Computed values

| crystal | case | functional | remark | result |
|---|---|---|---|---|
| Ir_4/IrO2(110) (clean surface) | before reaction with the surface | RPBE | the same calculation in r2SCAN+rVV10 missed its lab check; may include a change of the surface itself; the thin slab distorts | energy of the heaped or upright form less the flat-lying form 0.25 eV |
| TiCl3 adsorbed on N/Ti-terminated TiN(100) | - | rev-vdW-DF2 | - | adsorption zero-point energy difference, adsorbed minus free state 0.04 eV; net QTAIM charge on the adsorbate -0.42 e; adsorption-induced work function shift Δφ for a surface area of 1.07 nm² per adsorbate 0.87 eV; harmonic ν_max of the adsorbate 377 cm-1 |